First-principles data

| compound | system | method | shortest Pd–Mo interatomic distance involving the solute [Å] | Bader charge of solute Pd [e] | Voronoi volume of the Pd solute [Å3] |
|---|---|---|---|---|---|
| palladium at the [11̄0] tilt Σ3 (111) symmetric coincidence-site-lattice grain boundary in BCC Mo | preferred segregation site, areal solute density 1/0.69 nm⁻² | r2SCAN | 2.80 | -0.80 | 18.3 |